At the r2SCAN level, K5Pb2F13 [C2/m] shows an average QTAIM charge of K of 0.90 e, an average QTAIM charge of Pb of 2.50 e and an average QTAIM charge of F of -0.73 e. According to r2SCAN, F8 Hf1 Na3 [Cmcm] has an average QTAIM charge of Na of 0.92 e, an average QTAIM charge of Hf of 2.91 e and an average QTAIM charge of F of -0.71 e. According to r2SCAN, In1 Ir1 N1 Sr2 [P4/mmm] has an average QTAIM charge of Sr of 1.34 e, an average QTAIM charge of Ir of -0.42 e, an average QTAIM charge of In of -0.96 e and an average QTAIM charge of N of -1.29 e. According to r2SCAN, Ho1 K1 O12 P4 [C2/c] has an average QTAIM charge of K of 0.90 e, an average QTAIM charge of Ho of 2.38 e, an average QTAIM charge of P of 3.88 e and an average QTAIM charge of O of -1.57 e. At the r2SCAN level, Au2 Cs2 O1 Rb4 [I4/mmm] shows an average QTAIM charge of Cs of 0.62 e, an average QTAIM charge of Rb of 0.67 e, an average QTAIM charge of Au of -1.21 e and an average QTAIM charge of O of -1.46 e. According to r2SCAN, Al4 Sc5 Y1 [P4/mmm] has an average QTAIM charge of Sc of 1.08 e and an average QTAIM charge of Al of -1.41 e. According to r2SCAN, Ag13 As3 I4 O12 [P2$_1$/m] has an average QTAIM charge of Ag of 0.56 e, an average QTAIM charge of As of 2.76 e, an average QTAIM charge of O of -1.20 e and an average QTAIM charge of I of -0.28 e. According to r2SCAN, As5 Ge1 Li11 [Cm] has an average QTAIM charge of Li of 0.86 e, an average QTAIM charge of Ge of 0.39 e and an average QTAIM charge of As of -1.97 e. At the r2SCAN level, Cu1 V1 Zn2 [P4/mmm] shows an average QTAIM charge of V of 0.63 e, an average QTAIM charge of Cu of -0.17 e and an average QTAIM charge of Zn of -0.23 e. At the r2SCAN level, LiAlOS [Pmc21] shows an average QTAIM charge of Li of 0.90 e, an average QTAIM charge of Al of 2.48 e, an average QTAIM charge of O of -1.74 e and an average QTAIM charge of S of -1.64 e. According to r²SCAN+rVV10, La6P2Te3Se [C2/m] has an average QTAIM charge of La of 1.57 e, an average QTAIM charge of P of -1.92 e, an average QTAIM charge of Te of -1.35 e and an average QTAIM charge of Se of -1.50 e. At the r²SCAN+rVV10 level, C$_7$H$_5$BrCl$_2$O$_2$ [P$\bar{1}$] shows an average QTAIM charge of C of 0.27 e, an average QTAIM charge of H of 0.18 e, an average QTAIM charge of O of -1.18 e, an average QTAIM charge of Br of -0.02 e and an average QTAIM charge of Cl of -0.22 e. At the r2SCAN level, Al1 Mn4 Zr1 [F$\bar{4}$3m] shows an average QTAIM charge of Zr of 1.30 e, an average QTAIM charge of Mn of -0.41 e and an average QTAIM charge of Al of 0.33 e. At the r2SCAN level, Au3 Ho1 [Pmmn] shows an average QTAIM charge of Ho of 1.77 e and an average QTAIM charge of Au of -0.59 e. According to r²SCAN+U, Cl8 Li2 Mn1 Np1 [P2/m] has an average QTAIM charge of Li of 0.92 e, an average QTAIM charge of Mn of 1.47 e, an average QTAIM charge of Np of 2.37 e and an average QTAIM charge of Cl of -0.71 e. According to r2SCAN, BaMg2PtIn [I4mm] has an average QTAIM charge of Ba of 1.22 e, an average QTAIM charge of Mg of 1.38 e, an average QTAIM charge of Pt of -2.51 e and an average QTAIM charge of In of -1.47 e. According to r2SCAN, cesium metaniobate (CsNbO$_3$) [P2$_1$/c] has an average QTAIM charge of Cs of 0.88 e, an average QTAIM charge of Nb of 2.79 e and an average QTAIM charge of O of -1.22 e. At the r2SCAN level, Ba2 Cu1 Zn1 [Amm2] shows an average QTAIM charge of Ba of 0.97 e, an average QTAIM charge of Cu of -1.06 e and an average QTAIM charge of Zn of -0.89 e. According to r2SCAN, P1 S2 Sc6 Se3 [C2/m] has an average QTAIM charge of Sc of 1.62 e, an average QTAIM charge of P of -2.13 e, an average QTAIM charge of Se of -1.44 e and an average QTAIM charge of S of -1.64 e. At the r2SCAN level, Ca1 Cd2 K2 O4 [C2/m] shows an average QTAIM charge of K of 0.81 e, an average QTAIM charge of Ca of 1.57 e, an average QTAIM charge of Cd of 1.03 e and an average QTAIM charge of O of -1.32 e. According to r2SCAN, Lu1 O2 Rb1 [P6$_3$/mmc] has an average QTAIM charge of Rb of 0.80 e, an average QTAIM charge of Lu of 2.14 e and an average QTAIM charge of O of -1.47 e. According to r2SCAN, Al1 Rh1 Ti1 Zn1 [F$\bar{4}$3m] has an average QTAIM charge of Ti of 1.37 e, an average QTAIM charge of Rh of -2.38 e, an average QTAIM charge of Zn of -0.50 e and an average QTAIM charge of Al of 1.51 e. According to r²SCAN+rVV10, C12H16Cl5N2Sb [P-1] has an average QTAIM charge of N of -1.37 e, an average QTAIM charge of H of 0.16 e, an average QTAIM charge of Sb of 1.69 e, an average QTAIM charge of C of 0.16 e and an average QTAIM charge of Cl of -0.67 e. At the r2SCAN level, B7 Ir1 Sc3 [Cmcm] shows an average QTAIM charge of Sc of 1.57 e, an average QTAIM charge of Ir of -0.45 e and an average QTAIM charge of B of -0.61 e. At the r2SCAN level, In6MoO12 [R-3] shows an average QTAIM charge of In of 2.00 e, an average QTAIM charge of Mo of 2.91 e and an average QTAIM charge of O of -1.24 e. According to r²SCAN+rVV10, Au2 Ba1 S6 Te2 [P$\bar{1}$] has an average QTAIM charge of Ba of 1.53 e, an average QTAIM charge of Au of 0.15 e, an average QTAIM charge of Te of 1.22 e and an average QTAIM charge of S of -0.71 e. According to r2SCAN, Ge1 N1 V3 [Cmcm] has an average QTAIM charge of V of 1.03 e, an average QTAIM charge of Ge of -1.31 e and an average QTAIM charge of N of -1.76 e. According to r²SCAN+rVV10, Br5 Fe1 Sc4 [P4$_2$/nnm] has an average QTAIM charge of Fe of -2.29 e, an average QTAIM charge of Sc of 1.52 e and an average QTAIM charge of Br of -0.75 e. At the r²SCAN+rVV10 level, C$_{14}$H$_{10}$CuN$_6$O$_4$ [Cc] shows an average QTAIM charge of Cu of 1.24 e, an average QTAIM charge of C of 0.36 e, an average QTAIM charge of O of -1.23 e, an average QTAIM charge of N of -0.53 e and an average QTAIM charge of H of 0.18 e. According to r2SCAN, Ir3PdSi4 [Pm] has an average QTAIM charge of Ir of -1.38 e, an average QTAIM charge of Pd of -0.59 e and an average QTAIM charge of Si of 1.18 e. At the r2SCAN level, ordered MgRh$_2$Sn$_{0.5}$Ge$_{0.5}$ [P4/mmm] shows an average QTAIM charge of Mg of 1.62 e, an average QTAIM charge of Rh of -0.99 e, an average QTAIM charge of Sn of 0.50 e and an average QTAIM charge of Ge of 0.22 e. At the r²SCAN+rVV10 level, C$_{15}$H$_{16}$ClCuN$_3$O$_2$ [P$\bar{1}$] shows an average QTAIM charge of N of -0.98 e, an average QTAIM charge of H of 0.10 e, an average QTAIM charge of Cu of 1.12 e, an average QTAIM charge of C of 0.22 e, an average QTAIM charge of O of -1.19 e and an average QTAIM charge of Cl of -0.68 e.